* Ti2IrPd2PtAl2 in P-4m2: r2SCAN average QTAIM charge of Ti 1.57 e, average QTAIM charge of Ir -2.37 e, average QTAIM charge of Pd -1.14 e, average QTAIM charge of Pt -2.19 e, average QTAIM charge of Al 1.85 e
* orthorhombic Ho₂CaS₄ in Pnma, no. 62: r2SCAN effective mass of electrons along the crystallographic b axis 0.27 m0, m_e* along a 0.58 m0, effective mass of electrons along the crystallographic c axis 1.2 m0
* tetragonal Au₂SiTe₄ in I4̄2m, no. 121: r2SCAN+rVV10 ρλ along the worst axis 34.7 ×10⁻¹⁶ Ω m²
* Ba4RhAs in P21/c: r2SCAN nearest-neighbour Ba–Rh distance 3.05 Å, nearest-neighbour Ba–As distance 3.23 Å
* orthorhombic Rh₃Ca₂ in Immm, no. 71: r2SCAN first-neighbor distance r(Rh–Rh) 2.45 Å, nearest-neighbour Ca–Rh distance 3.02 Å
* Cs2MnZrS4 in Fddd: r2SCAN+rVV10 electron DOS effective mass 3.9 m0, effective density of states at the conduction band edge at room temperature 1.9e+20 per cm³, energy of the next same-spin conduction band above the lowest conduction band 0.00 eV, effective hole mass 3.7 m0, density-of-states mass m_d* for holes 7.5 m0, 300 K effective density of valence-band states N_V 5.1e+20 per cm³
* orthorhombic AlCaKTe₃ in Cmcm, no. 63: r2SCAN+rVV10 hole effective mass along a 0.27 m0, m_h* along b 2.1 m0
* tetragonal SnPdMg₅ in P4/mmm, no. 123: r2SCAN principal component of the electric field gradient at the palladium site -4.45 ×10²¹ V/m², Pd quadrupolar asymmetry parameter η_Q 0.00, Pd NQCC (absolute value) 71.1 MHz, maximum palladium nuclear quadrupole resonance (NQR) frequency 21.3 MHz, principal component of the electric field gradient at the tin site 12.4 ×10²¹ V/m², Sn quadrupolar asymmetry parameter η_Q 0.00
* orthorhombic PdCaAs₂ in Cmcm, no. 63: r2SCAN small-sphere absorption in water over the 400–700 nm range 12 μm²/μm³, small-sphere absorption in water over the 700–1350 nm range 4.9 μm²/μm³
* trigonal CrMgLiF₆ in P3̄1c, no. 163: r2SCAN+U principal component of the electric field gradient at the fluorine site 8.74 ×10²¹ V/m², F quadrupolar asymmetry parameter η_Q 0.58
* BaAm2Si2S8 in Cc: r2SCAN ΔH_f -1.5 eV/atom
* hexagonal V₂Nb₃Ge₃ in P6₃/mcm, no. 193: r2SCAN magnetic polarization J 0.038 T, spin polarization at E_F -17 %
* B-V₂O₅: r2SCAN splitting of the top two valence bands 0.18 eV
* tetragonal PtCoSc₂C in P4/mmm, no. 123: r2SCAN L* 76, redness (a*) -1, b* coordinate in CIELAB colour space 7, C* (CIELAB color) 7
* triclinic C₂₄H₂₈I₂N₄Pd in P1̄, no. 2: r2SCAN+rVV10 calculated direct band gap 2.67 eV, calculated SOC-corrected band gap 2.55 eV
* orthorhombic ZrCe₂Se₅ in Pnma, no. 62: r2SCAN effective mass of electrons 1.30 m0
* monoclinic V₂NaSbO₈ in C2/m, no. 12: r2SCAN + SOC valence-band spin-splitting energy 0.00 meV, VB spin-splitting coefficient α 0.00 eV Å, conduction-electron spin splitting 0.00 meV, conduction-band spin-splitting constant α 0.00 eV Å
* tetragonal Mo₂WNb in P4/mmm, no. 123: r2SCAN (remark: metallic, and in good metals electrons carry most of the heat) electronic thermal conductivity LσT at room temperature (Wiedemann–Franz) 180 W m⁻¹ K⁻¹, Pugh's ratio B/G 2.23, longitudinal sound velocity 5.89 km/s, shear wave velocity 3.12 km/s, mean sound velocity v_m 3.48 km/s, Debye temp. 410 K, minimal lattice thermal conductivity (k_min) 1.1 W m⁻¹ K⁻¹
* tetragonal Bi₂GaMg in P4/mmm, no. 123: r2SCAN+rVV10 intraband plasma frequency 7.76 eV, rms band velocity at the Fermi level 10.5 ×10⁵ m/s, ρ_0λ product 9.14 ×10⁻¹⁶ Ω m², smallest principal plasma frequency 7.38 eV, max. plasma freq. 8.45 eV, product of bulk resistivity and mean free path (ρ_0λ) along the optimal axis 8.40 ×10⁻¹⁶ Ω m²
* tetragonal Bi₂Ni₇MnAs₂ in I4/mmm, no. 139: r2SCAN ΔH_f -0.1 eV/atom
* Ti6PtAl2 in P-62m: r2SCAN calculated SOC-corrected band gap 0.00 eV
* tetragonal Cu₆Sr₂P₅ in I4/mmm, no. 139: r2SCAN small-sphere absorption in water over the 400–700 nm range 11 μm²/μm³, small-sphere absorption in water over the 700–1350 nm range 7.4 μm²/μm³
* Hf4PtGe in P4/mcc: r2SCAN ε_2^inter(0.5 eV) 80, ε_2^inter(0.75 eV) 53, ε_2^inter(1 eV) 36, ε_2^inter(1.25 eV) 28, ε_2^inter(1.5 eV) 20, ε_2^inter(2 eV) 19
* tetragonal HgLiKS₂ in I4̄m2, no. 119: r2SCAN ΔH_f -1.0 eV/atom
* orthorhombic CuCo₅Zr₆ in Immm, no. 71: r2SCAN ⟨V_Bader⟩(Zr) 14.6 Å³, ⟨V_Bader⟩(Co) 18.9 Å³, ⟨V_Bader⟩(Cu) 18.1 Å³
* trigonal GaLaI in P3̄m1, no. 164: r2SCAN+rVV10 volume 32 Å^3/atom
* Ti3O5F in P-1: r2SCAN+U magnetic polarization J 0.12 T
* monoclinic BeLa₂BaS₅ in P2₁/c, no. 14: r2SCAN nearest-neighbour Be–S distance 2.07 Å, nearest-neighbour La–S distance 2.85 Å, nearest-neighbour Ba–S distance 3.19 Å
* Hf2Pd9Sn in P4/mmm: r2SCAN ⟨V_Bader⟩(Hf) 12.4 Å³, ⟨V_Bader⟩(Pd) 16.6 Å³, ⟨V_Bader⟩(Sn) 15.9 Å³
* monoclinic Cr₂Mn₄MgO₁₂ in C2, no. 5: HSE06 magnitude of the largest Mn magnetic moment within atomic spheres 2.69 μ_B, magnitude of the largest Cr magnetic moment within atomic spheres 2.40 μ_B
* rhombohedral C₁₈H₄₈Si₄Sn in R3, no. 146: r2SCAN+rVV10 volume 9 Å^3/atom
* monoclinic Bi₂Ti₃Zr₂ in C2/m, no. 12: r2SCAN number of 6p electrons per bismuth atom in filled states 3.8, barycentre of the filled part of the Bi 6p band referenced to the Fermi energy -3.52 eV